[PBE] Fe-Co-Ni compound Fe3Co2Ni (P4/mmm, #123), +1% uniaxial strain along [001] (remark: doubtful: the average over energy may be far from the value at the Fermi level itself, and can even change the other way): density of states within about 0.2 eV of the Fermi level = 1.010 states/eV per atom, spin polarisation near the Fermi level = -73.69 %
[SCAN] Ta2CN (P-6m2, #187), +2.4% uniaxial strain along [0001], other dimensions held: density of states within about 0.2 eV of the Fermi level = 0.495 states/eV per atom, mean Fermi velocity = 4.038 10⁵ m/s, energy relative to the unstrained cell = 15.70 meV/atom, uniaxial stress, positive in tension = 18.77 GPa
[PBE] strontium lead ruthenium oxide (SrPbRu2O6) (I-42m, #121), +0.8% biaxial strain in the (100) plane: density of states within about 0.2 eV of the Fermi level = 0.481 states/eV per atom, spin polarisation near the Fermi level = -34.08 %, largest spin moment on one atom = 1.256 μB, energy relative to the unstrained cell = 1.060 meV/atom, mean in-plane stress, positive in tension = 2.002 GPa
[revPBE] Re3V3Pt2 (P-6m2): density of states within about 0.2 eV of the Fermi level = 1.175 states/eV per atom
[LDA] W2N (P42/mnm): density of states within about 0.2 eV of the Fermi level = 0.623 states/eV per atom
[PBEsol] LaPt2GeGa (Pmm2), on the lattice of LaPt2GeSi: density of states within about 0.2 eV of the Fermi level = 0.538 states/eV per atom
[optB88-vdW] molybdenum mononitride (P63/mmc, #194), -2.4% biaxial strain in the (0001) plane: density of states within about 0.2 eV of the Fermi level = 0.364 states/eV per atom
[rev-vdW-DF2] niobium tungsten telluride (NbWTe4) (P-6m2, #187), -0.5% uniaxial strain along [1-100]: density of states within about 0.2 eV of the Fermi level = 0.596 states/eV per atom, energy relative to the unstrained cell = 0.254 meV/atom, uniaxial stress, positive in tension = -0.498 GPa
[r2SCAN] cobalt palladium telluride (CoPdTe4) (P2/m, #10): density of states within about 0.2 eV of the Fermi level = 0.339 states/eV per atom
[RPBE] strontium tantalum tin oxide (Sr2TaSnO6) (C2/m, #12): density of states within about 0.2 eV of the Fermi level = 0.219 states/eV per atom
[PBE] A15 vanadium-gallium: density of states within about 0.2 eV of the Fermi level = 1.874 states/eV per atom
[PBEsol] WMoN2 (P-6m2), +1.8% shear strain between [11-20] and [0001]: density of states within about 0.2 eV of the Fermi level = 0.445 states/eV per atom
[PBEsol] indium cobalt bismuth sulfide (InCo3BiS2) (R-3m, #166), +1.5% biaxial strain in the (0001) plane: density of states within about 0.2 eV of the Fermi level = 0.492 states/eV per atom, spin polarisation near the Fermi level = 28.90 %, largest spin moment on one atom = 0.300 μB, energy relative to the unstrained cell = 4.448 meV/atom, mean in-plane stress, positive in tension = 3.093 GPa
[r2SCAN] PdGeO2 (R-3m, #166), -2.4% biaxial strain in the (0001) plane: density of states within about 0.2 eV of the Fermi level = 0.653 states/eV per atom, mean Fermi velocity = 2.164 10⁵ m/s
[LDA] V3Pb (P63/mmc), +1% biaxial strain in the (0001) plane: density of states within about 0.2 eV of the Fermi level = 1.387 states/eV per atom
[r2SCAN] RuCoNiAl (F-43m): density of states within about 0.2 eV of the Fermi level = 0.682 states/eV per atom, mean Fermi velocity = 2.575 10⁵ m/s, spin polarisation near the Fermi level = -42.06 %, largest spin moment on one atom = 1.560 μB
[LDA] α-cobalt (P63/mmc, #194), +2% uniaxial strain along [0001]: density of states within about 0.2 eV of the Fermi level = 0.931 states/eV per atom, mean Fermi velocity = 3.550 10⁵ m/s, spin polarisation near the Fermi level = -53.86 %, largest spin moment on one atom = 1.539 μB; vs experimental value: unstrained Co (P63/mmc): ordered moment = 1.72 μB (for Co, 0 K, neutron diffraction)
[PBE] HfZrNbN3 (Imm2), -2% uniaxial strain along [100]: density of states within about 0.2 eV of the Fermi level = 0.319 states/eV per atom, energy relative to the unstrained cell = 5.234 meV/atom, uniaxial stress, positive in tension = -7.423 GPa
[r2SCAN] potassium copper vanadium nitride (KCuVN2) (P-4m2, #115), -1.5% biaxial strain in the (001) plane, other dimensions held: density of states within about 0.2 eV of the Fermi level = 0.244 states/eV per atom
[PBEsol] TiVGe2 (Pmmm), at 3 GPa: density of states within about 0.2 eV of the Fermi level = 0.704 states/eV per atom
[optB86b-vdW] iron nickel silicide (FeNiSi4) (R-3m, #166): density of states within about 0.2 eV of the Fermi level = 0.406 states/eV per atom
[r2SCAN] D022 titanium trialuminide: density of states within about 0.2 eV of the Fermi level = 0.408 states/eV per atom, mean Fermi velocity = 4.961 10⁵ m/s
[BLYP] Fe-Co-Pt-Ni compound FeCo3PtNi3 (P4mm, #99): density of states within about 0.2 eV of the Fermi level = 1.038 states/eV per atom, spin polarisation near the Fermi level = -65.79 %, largest spin moment on one atom = 2.727 μB
[PBE] titanium chromium carbide (TiCrC2) (R-3m, #166), +3% uniaxial strain along [11-20] (remark: doubtful): density of states within about 0.2 eV of the Fermi level = 0.575 states/eV per atom, mean Fermi velocity = 2.585 10⁵ m/s, energy relative to the unstrained cell = 11.16 meV/atom, uniaxial stress, positive in tension = 12.58 GPa
[r2SCAN+D3(BJ)] zinc silicon nitride (P-6m2, #187): density of states within about 0.2 eV of the Fermi level = 0.253 states/eV per atom, mean Fermi velocity = 5.163 10⁵ m/s
[r2SCAN+D3(BJ)-ATM] titanium tin telluride (TiSnTe4) (P2/m, #10), -2% uniaxial strain along [010]: density of states within about 0.2 eV of the Fermi level = 0.366 states/eV per atom, energy relative to the unstrained cell = 2.863 meV/atom, uniaxial stress, positive in tension = -1.593 GPa
[WC] KAs2 (Fd-3m) (remark: doubtful): density of states within about 0.2 eV of the Fermi level = 0.770 states/eV per atom
[PBEsol] zirconium chromium nitride (ZrCrN2) (P-3m1, #164), on the lattice of ZrMoN2: density of states within about 0.2 eV of the Fermi level = 0.561 states/eV per atom, mean Fermi velocity = 2.536 10⁵ m/s, spin polarisation near the Fermi level = 4.09 %
[WC] cubic perovskite SrNbO3 (Pm-3m) (remark: doubtful): density of states within about 0.2 eV of the Fermi level = 0.234 states/eV per atom
[PBE] sodium molybdenum oxide (NaMoO3) (R-3c, #167), started as R-3c: density of states within about 0.2 eV of the Fermi level = 0.220 states/eV per atom
[TPSS] lead zirconium niobium oxide (Pb2ZrNbO6) (P4/mmm, #123), +3% uniaxial strain along [001]: density of states within about 0.2 eV of the Fermi level = 0.350 states/eV per atom, energy relative to the unstrained cell = 9.549 meV/atom, uniaxial stress, positive in tension = 7.149 GPa
[r2SCAN] chromium diselenide (P-3m1, #164), -0.75% biaxial strain in the (0001) plane: density of states within about 0.2 eV of the Fermi level = 0.468 states/eV per atom, mean Fermi velocity = 4.804 10⁵ m/s, spin polarisation near the Fermi level = 55.26 %, largest spin moment on one atom = 2.827 μB